Calculated properties

rev-vdW-DF2 predicts that the band of the antisymmetric Si-O stretch of O bonded to two Si (one mode per cell) at the reacting site after the step O-H* + SiMe3(NMe2) → O-SiMe3* + HNMe2 on α-cristobalite SiO₂(101) surface with 2.4 trimethylsiloxy and 2.4 OH groups per nm² (slab model with a cell area of 1.6 nm²) (remark: not checked against measurements; one of several forms of this termination; the product may have lower forms) has an infrared intensity (per cell, field normal to the surface) of 150 km/mol.